First-principles data

B-doped Al$_{2}$O$_{3}$ glass (21 cation % B) by r²SCAN+rVV10 (remark: a learned potential made the glass) -> harmonic lattice specific heat C$_{V}$ at 500 K 1.05 J/g·K, harmonic lattice specific heat C$_{V}$ at 600 K 1.12 J/g·K
Se-Ge-In glass (16 at.% Ge and 12 at.% In, balance Se) by r²SCAN+rVV10 (remark: a learned potential made the glass) -> harmonic lattice specific heat C$_{V}$ at 100 K 0.212 J/g·K, harmonic lattice specific heat C$_{V}$ at 150 K 0.252 J/g·K, harmonic lattice specific heat C$_{V}$ at 200 K 0.271 J/g·K, harmonic lattice specific heat C$_{V}$ at 250 K 0.282 J/g·K, harmonic lattice specific heat C$_{V}$ at room temperature 0.288 J/g·K, harmonic lattice specific heat C$_{V}$ at 400 K 0.294 J/g·K
amorphous Al57Ca43 oxide by r²SCAN+rVV10 (remark: a learned potential made the glass) -> harmonic lattice specific heat C$_{V}$ at 100 K 0.283 J/g·K, harmonic lattice specific heat C$_{V}$ at 150 K 0.448 J/g·K, harmonic lattice specific heat C$_{V}$ at 200 K 0.579 J/g·K, harmonic lattice specific heat C$_{V}$ at 250 K 0.681 J/g·K, harmonic lattice specific heat C$_{V}$ at room temperature 0.759 J/g·K, harmonic lattice specific heat C$_{V}$ at 400 K 0.864 J/g·K
SiC$_{1.156}$N$_{0.969}$ glass (2.604 g/cm3) by r²SCAN+rVV10 (remark: a learned potential made the glass) -> harmonic lattice specific heat C$_{V}$ at 500 K 1.04 J/g·K, harmonic lattice specific heat C$_{V}$ at 600 K 1.13 J/g·K
tin indium gallium zinc oxide glass (Sn$_{0.57}$In$_{0.2}$Ga$_{0.14}$Zn$_{0.09}$O$_{1.74}$) by r²SCAN+rVV10 (remark: a learned potential made the glass) -> harmonic lattice specific heat C$_{V}$ at 100 K 0.163 J/g·K, harmonic lattice specific heat C$_{V}$ at 150 K 0.244 J/g·K, harmonic lattice specific heat C$_{V}$ at 200 K 0.307 J/g·K, harmonic lattice specific heat C$_{V}$ at 250 K 0.354 J/g·K, harmonic lattice specific heat C$_{V}$ at room temperature 0.388 J/g·K, harmonic lattice specific heat C$_{V}$ at 400 K 0.432 J/g·K
Te-Sb-Ge glass (14 at.% Sb and 13 at.% Ge, balance Te) by r²SCAN+rVV10 (remark: a learned potential made the glass) -> harmonic lattice specific heat C$_{V}$ at 100 K 0.174 J/g·K, harmonic lattice specific heat C$_{V}$ at 150 K 0.191 J/g·K, harmonic lattice specific heat C$_{V}$ at 200 K 0.198 J/g·K, harmonic lattice specific heat C$_{V}$ at 250 K 0.202 J/g·K, harmonic lattice specific heat C$_{V}$ at room temperature 0.204 J/g·K, harmonic lattice specific heat C$_{V}$ at 400 K 0.206 J/g·K
S-Ge-Te-As glass (30 at.% Ge, 28 at.% Te and 7 at.% As, balance S) by r²SCAN+rVV10 (remark: a learned potential made the glass) -> harmonic lattice specific heat C$_{V}$ at 100 K 0.212 J/g·K, harmonic lattice specific heat C$_{V}$ at 150 K 0.260 J/g·K, harmonic lattice specific heat C$_{V}$ at 200 K 0.287 J/g·K, harmonic lattice specific heat C$_{V}$ at 250 K 0.302 J/g·K, harmonic lattice specific heat C$_{V}$ at room temperature 0.312 J/g·K, harmonic lattice specific heat C$_{V}$ at 400 K 0.322 J/g·K
non-crystalline W-Al (29 at.% Al, balance W) by r2SCAN (remark: a learned potential made the glass; some cells are partly ordered) -> harmonic lattice specific heat C$_{V}$ at 500 K 0.175 J/g·K, harmonic lattice specific heat C$_{V}$ at 600 K 0.177 J/g·K
silicon barium lead tellurium oxide glass (Si$_{0.38}$Ba$_{0.28}$Pb$_{0.22}$Te$_{0.12}$O$_{1.5}$) by r²SCAN+rVV10 (remark: a learned potential made the glass) -> harmonic lattice specific heat C$_{V}$ at 100 K 0.182 J/g·K, harmonic lattice specific heat C$_{V}$ at 150 K 0.240 J/g·K, harmonic lattice specific heat C$_{V}$ at 200 K 0.283 J/g·K, harmonic lattice specific heat C$_{V}$ at 250 K 0.317 J/g·K, harmonic lattice specific heat C$_{V}$ at room temperature 0.343 J/g·K, harmonic lattice specific heat C$_{V}$ at 400 K 0.381 J/g·K
Te-Sb-Ge glass (40 at.% Sb and 6 at.% Ge, balance Te) by r²SCAN+rVV10 (remark: a learned potential made the glass) -> harmonic lattice specific heat C$_{V}$ at 100 K 0.171 J/g·K, harmonic lattice specific heat C$_{V}$ at 150 K 0.188 J/g·K, harmonic lattice specific heat C$_{V}$ at 200 K 0.195 J/g·K, harmonic lattice specific heat C$_{V}$ at 250 K 0.198 J/g·K, harmonic lattice specific heat C$_{V}$ at room temperature 0.200 J/g·K, harmonic lattice specific heat C$_{V}$ at 400 K 0.202 J/g·K
hafnium bismuth silicon oxide glass (Hf$_{0.54}$Bi$_{0.28}$Si$_{0.18}$O$_{1.86}$) by r²SCAN+rVV10 (remark: a learned potential made the glass) -> harmonic lattice specific heat C$_{V}$ at 100 K 0.129 J/g·K, harmonic lattice specific heat C$_{V}$ at 150 K 0.184 J/g·K, harmonic lattice specific heat C$_{V}$ at 200 K 0.226 J/g·K, harmonic lattice specific heat C$_{V}$ at 250 K 0.258 J/g·K, harmonic lattice specific heat C$_{V}$ at room temperature 0.282 J/g·K, harmonic lattice specific heat C$_{V}$ at 400 K 0.313 J/g·K
Se-As glass (42 at.% As, balance Se) by r²SCAN+rVV10 (remark: a learned potential made the glass) -> harmonic lattice specific heat C$_{V}$ at 500 K 0.317 J/g·K, harmonic lattice specific heat C$_{V}$ at 600 K 0.319 J/g·K
amorphous Fe51P23Co18B8 by r2SCAN (remark: a learned potential made the glass) -> harmonic lattice specific heat C$_{V}$ at 500 K 0.503 J/g·K, harmonic lattice specific heat C$_{V}$ at 600 K 0.510 J/g·K
amorphous Ta56Nb44 oxide by r²SCAN+rVV10 (remark: a learned potential made the glass) -> harmonic lattice specific heat C$_{V}$ at 100 K 0.153 J/g·K, harmonic lattice specific heat C$_{V}$ at 150 K 0.225 J/g·K, harmonic lattice specific heat C$_{V}$ at 200 K 0.281 J/g·K, harmonic lattice specific heat C$_{V}$ at 250 K 0.323 J/g·K, harmonic lattice specific heat C$_{V}$ at room temperature 0.355 J/g·K, harmonic lattice specific heat C$_{V}$ at 400 K 0.397 J/g·K
aluminum hafnium niobium oxide glass (Al$_{0.68}$Hf$_{0.2}$Nb$_{0.12}$O$_{1.72}$) by r²SCAN+rVV10 (remark: a learned potential made the glass) -> harmonic lattice specific heat C$_{V}$ at 100 K 0.163 J/g·K, harmonic lattice specific heat C$_{V}$ at 150 K 0.271 J/g·K, harmonic lattice specific heat C$_{V}$ at 200 K 0.365 J/g·K, harmonic lattice specific heat C$_{V}$ at 250 K 0.440 J/g·K, harmonic lattice specific heat C$_{V}$ at room temperature 0.498 J/g·K, harmonic lattice specific heat C$_{V}$ at 400 K 0.576 J/g·K
Se-Sb glass (8 at.% Sb, balance Se) by r²SCAN+rVV10 (remark: a learned potential made the glass) -> harmonic lattice specific heat C$_{V}$ at 100 K 0.224 J/g·K, harmonic lattice specific heat C$_{V}$ at 150 K 0.259 J/g·K, harmonic lattice specific heat C$_{V}$ at 200 K 0.276 J/g·K, harmonic lattice specific heat C$_{V}$ at 250 K 0.285 J/g·K, harmonic lattice specific heat C$_{V}$ at room temperature 0.290 J/g·K, harmonic lattice specific heat C$_{V}$ at 400 K 0.295 J/g·K
Si-Se-Ge-Te glass (26 at.% Se, 16 at.% Ge and 14 at.% Te, balance Si) by r²SCAN+rVV10 (remark: a learned potential made the glass) -> harmonic lattice specific heat C$_{V}$ at 100 K 0.216 J/g·K, harmonic lattice specific heat C$_{V}$ at 150 K 0.276 J/g·K, harmonic lattice specific heat C$_{V}$ at 200 K 0.315 J/g·K, harmonic lattice specific heat C$_{V}$ at 250 K 0.339 J/g·K, harmonic lattice specific heat C$_{V}$ at room temperature 0.355 J/g·K, harmonic lattice specific heat C$_{V}$ at 400 K 0.373 J/g·K
amorphous In58Ga24Mg18 oxide by r²SCAN+rVV10 (remark: a learned potential made the glass) -> harmonic lattice specific heat C$_{V}$ at 100 K 0.179 J/g·K, harmonic lattice specific heat C$_{V}$ at 150 K 0.268 J/g·K, harmonic lattice specific heat C$_{V}$ at 200 K 0.337 J/g·K, harmonic lattice specific heat C$_{V}$ at 250 K 0.387 J/g·K, harmonic lattice specific heat C$_{V}$ at room temperature 0.423 J/g·K, harmonic lattice specific heat C$_{V}$ at 400 K 0.468 J/g·K
amorphous Al2SiO5 by r²SCAN+rVV10 (remark: a learned potential made the glass) -> harmonic lattice specific heat C$_{V}$ at 500 K 1.00 J/g·K, harmonic lattice specific heat C$_{V}$ at 600 K 1.06 J/g·K
amorphous C66Si34 at 2.610 g/cm³ by r²SCAN+rVV10 (remark: a learned potential made the glass) -> harmonic lattice specific heat C$_{V}$ at 100 K 0.176 J/g·K, harmonic lattice specific heat C$_{V}$ at 150 K 0.341 J/g·K, harmonic lattice specific heat C$_{V}$ at 200 K 0.498 J/g·K, harmonic lattice specific heat C$_{V}$ at 250 K 0.637 J/g·K, harmonic lattice specific heat C$_{V}$ at room temperature 0.755 J/g·K, harmonic lattice specific heat C$_{V}$ at 400 K 0.936 J/g·K
Ti-Te-O glass (cation ratio Ti:Te = 57:43) by r²SCAN+rVV10 (remark: a learned potential made the glass) -> harmonic lattice specific heat C$_{V}$ at 500 K 0.582 J/g·K, harmonic lattice specific heat C$_{V}$ at 600 K 0.602 J/g·K
BN glass (2.735 g/cm3) by r²SCAN+rVV10 (remark: a learned potential made the glass) -> harmonic lattice specific heat C$_{V}$ at 500 K 1.32 J/g·K, harmonic lattice specific heat C$_{V}$ at 600 K 1.47 J/g·K
In-Ge-O glass (cation ratio In:Ge = 85:15) by r²SCAN+rVV10 (remark: a learned potential made the glass) -> harmonic lattice specific heat C$_{V}$ at 500 K 0.434 J/g·K, harmonic lattice specific heat C$_{V}$ at 600 K 0.447 J/g·K
amorphous Ta62Si23B8Ni7 by r2SCAN (remark: a learned potential made the glass) -> harmonic lattice specific heat C$_{V}$ at 500 K 0.193 J/g·K, harmonic lattice specific heat C$_{V}$ at 600 K 0.196 J/g·K
non-crystalline Nb-Cu-Ni-Ti-Zr (20 at.% Cu, 20 at.% Ni, 15 at.% Ti and 15 at.% Zr, balance Nb) by r2SCAN (remark: a learned potential made the glass) -> harmonic lattice specific heat C$_{V}$ at 500 K 0.334 J/g·K, harmonic lattice specific heat C$_{V}$ at 600 K 0.336 J/g·K
non-crystalline Co-B-Ta (18 at.% B and 5 at.% Ta, balance Co) by r2SCAN (remark: a learned potential made the glass) -> harmonic lattice specific heat C$_{V}$ at 500 K 0.419 J/g·K, harmonic lattice specific heat C$_{V}$ at 600 K 0.426 J/g·K
Ta$_{5}$Si$_{2}$N$_{3}$ glass by r2SCAN (remark: a learned potential made the glass) -> harmonic lattice specific heat C$_{V}$ at 100 K 0.109 J/g·K, harmonic lattice specific heat C$_{V}$ at 150 K 0.147 J/g·K, harmonic lattice specific heat C$_{V}$ at 200 K 0.173 J/g·K, harmonic lattice specific heat C$_{V}$ at 250 K 0.192 J/g·K, harmonic lattice specific heat C$_{V}$ at room temperature 0.205 J/g·K, harmonic lattice specific heat C$_{V}$ at 400 K 0.221 J/g·K
silicon aluminum zirconium oxide glass (Si$_{0.55}$Al$_{0.36}$Zr$_{0.09}$O$_{1.82}$) by r²SCAN+rVV10 (remark: a learned potential made the glass) -> harmonic lattice specific heat C$_{V}$ at 500 K 0.907 J/g·K, harmonic lattice specific heat C$_{V}$ at 600 K 0.962 J/g·K
Se-Sn glass (15 at.% Sn, balance Se) by r²SCAN+rVV10 (remark: a learned potential made the glass) -> harmonic lattice specific heat C$_{V}$ at 500 K 0.289 J/g·K, harmonic lattice specific heat C$_{V}$ at 600 K 0.290 J/g·K
amorphous Hf72Sr28 oxynitride with 18% N by r²SCAN+rVV10 (remark: a learned potential made the glass) -> harmonic lattice specific heat C$_{V}$ at 500 K 0.327 J/g·K, harmonic lattice specific heat C$_{V}$ at 600 K 0.337 J/g·K
aluminum silicon magnesium oxide glass (Al$_{0.57}$Si$_{0.23}$Mg$_{0.2}$O$_{1.515}$) by r²SCAN+rVV10 (remark: a learned potential made the glass) -> harmonic lattice specific heat C$_{V}$ at 500 K 1.02 J/g·K, harmonic lattice specific heat C$_{V}$ at 600 K 1.07 J/g·K
amorphous Nb45Ta33Hf22 oxide by r²SCAN+rVV10 (remark: a learned potential made the glass) -> harmonic lattice specific heat C$_{V}$ at 500 K 0.417 J/g·K, harmonic lattice specific heat C$_{V}$ at 600 K 0.432 J/g·K